Crystal & Case & Theory & Remark & ω_harm (intensity-weighted mean) [cm^-1] & Harmonic vibrational frequency upon H-to-D isotopic substitution [cm^-1] \\
\hline
α-cristobalite SiO2(101) with 4.9 single silanols per nm² & band of the bend of OH bonded to Hf (2 modes per cell) at the reacting site before the step Hf-O-H* + Zr(NMe2)4 → Hf-O-Zr(NMe2)3* + HNMe2 (earlier: HfCl4 binds at O-H and loses Cl as HCl, then H2O replaces the grafted group's Cl with OH, releasing HCl (three times)), 1.6 nm² cell & r2SCAN+rVV10 & such values missed their lab check in r2SCAN+rVV10; less sure, as it couples to atoms that were held & 645 & 480 \\